Formula	Symmetry	Functional	Atomic volume [Å³ per atom]
Mn₂Pt₂SbSe	P4̄m2	r2SCAN	19.6
ordered Ge₀.₂Si₀.₈C	P2₁	r2SCAN	10.6